Simulation summary

H-covered AlN(000-1), neutral Y atom on Al's site, H on three top atoms in four, 1.00 nm² cell by r2SCAN+rVV10 => mean length of the Y atom's bonds to the host (in the second atomic layer) 2.20 Å, mean length of the Y atom's bonds to the host (in the sixth atomic layer) 2.32 Å